Computed values

a-Hf2Si2O5N2, reaction Hf-O + H2 → Hf-H + H-O of one molecule with one Hf-O bond, attack on Hf (linked to 4 O, 2 N) with O leaving (linked to 1 Si, 2 Hf, at 97° and 100° to the breaking bond), for one representative linkage of 2.11 Å
functional: r2SCAN+rVV10
remark: this method missed its lab check on reaction energies; a learned potential made the glass; other bonds change too; the search is unsure in glasses with a metal; the search may have missed a lower form
reaction free energy (25 °C, 1 bar of each gas): 2.93 eV
reaction free energy (400 °C, 1 bar of each gas): 3.44 eV
reaction free energy (900 °C, 1 bar of each gas): 4.13 eV